DFT results

## FeCoRuAl (F-43m)
r²SCAN results
elastic modulus c11: 287 GPa
elastic modulus c12: 166 GPa
elastic modulus c44: 140 GPa

## Hg2SiF8 (C2/m)
r²SCAN shifted to the HSE06 gap results
energy at which direct absorption first reaches 1 per micrometre: 4.55 eV
calculated onset–gap separation (E_onset − E_gap): 0.72 eV
energy at which direct absorption first reaches 10 per micrometre: 5.39 eV
α at 589 nm (direct transitions only): 0.00 per μm
theoretical maximum power conversion efficiency of a 0.5 μm thick solar cell from direct absorption: 0.0 %

## BaMgCr2O8 (P-3m1)
r²SCAN results
Vzz(Ba): -16.2 ×10²¹ V/m²
quadrupole asymmetry parameter for barium: 0.00
Ba NQCC (absolute value): 92.3 MHz
highest ν_NQR(Ba): 46.2 MHz
Vzz(Mg): -0.55 ×10²¹ V/m²
quadrupole asymmetry parameter for magnesium: 0.00

## Ba2AuAl6Si4 (R-3m)
r²SCAN results
⟨ε2^inter⟩ (800–2500 nm): 14

## NaTlCO3 (C2/m)
r²SCAN shifted to the HSE06 gap results
RI at 589 nm (vibration direction 45° from a): 1.77
refractive index at 589 nm for light polarized along b: 2.02
refractive index (589 nm, 15° from c): 2.15

## NiPt2O6 (P-31m)
r²SCAN+U results
density of states at the Fermi level with spin-orbit coupling: 0.40 per eV per atom

## MgPd5Zn2 (I4/mmm)
r²SCAN results
heat of formation: -0.6 eV atom⁻¹

## NbCoP (Pnma)
r²SCAN results
density of electronic states at εF: 0.44 per eV per atom

## CoNiIr2 (C2/m)
r²SCAN results
Co 3d electron count per atom (filled states): 7.6
occupied Co 3d band center relative to the Fermi level: -2.81 eV
Ni 3d electron count per atom (filled states): 8.7
occupied Ni 3d band center relative to the Fermi level: -2.19 eV
Ir 5d electron count per atom (filled states): 8.0
occupied Ir 5d band center relative to the Fermi level: -3.68 eV

## Ba2MgTe3 (Pnma)
r²SCAN+rVV10 results
electron DOS effective mass: 0.44 m0
conduction band effective density of states Nc at 300 K: 7.3e+18 cm⁻³
energy of the next conduction band above the lowest one: 0.13 eV
effective hole mass: 0.98 m0
hole density-of-states effective mass: 1.1 m0
NV (300 K): 3e+19 cm⁻³

## Cs3Pu4Cl12 (Im-3)
r²SCAN+U results
saturation magnetic polarisation Js: 0.38 T
spin polarisation at the Fermi level: 100 %

## TlAgF5 (Immm)
HSE results
magnitude of the largest Ag magnetic moment within atomic spheres: 0.59 μB